wurtzite AlN [P63mc], Be on Al's site next to Be on Al's site, charge -1, spin 1/2, about Cs symmetry, nucleus: N with 1 Be at 1.73 Å and 3 Al at 1.88 to 1.90 Å, 3.29 Å from the atom with the most spin, mean of 2 alike by r²SCAN on HSE06 geometries → ¹⁴N nuclear quadrupole coupling constant -0.37 MHz, atomic spin population (Voronoi partitioning) 0.021 electrons